DFT results

reaction Ru(cod)(CO)3* → Ru(CO)3* + cod* on Ru(0001) precovered with 7.5 NH per nm², 1.59 nm² cell, cod: 1,5-cyclooctadiene | harmonic transition-state theory on rev-vdW-DF2 (remark: this method missed its lab check on clean surfaces' barriers; it may split as it lands; the layer has a lower arrangement that the search missed; only an estimate, as no saddle converged; may be too fast, as any rise to the separated fragments isn't counted) | log10 of the forward rate constant in s⁻¹ (200 °C) -7.9 | log10 of the forward rate constant in s⁻¹ (300 °C) -3.7 | log10 of the forward rate constant in s⁻¹ (400 °C) -0.8
CHCCHCHCCH2C(ads) → CHCCHCHC(ads) + CH2C(ads) on Ir(100) | harmonic transition-state theory on rev-vdW-DF2 (remark: this method missed its lab check on barriers) | log10 of the forward rate constant in s⁻¹ (200 °C) 2.2 | log10 of the forward rate constant in s⁻¹ (300 °C) 4.3 | log10 of the forward rate constant in s⁻¹ (400 °C) 5.7 | log10 of the backward rate constant in s⁻¹ (300 °C, per site at unit coverages) 4.3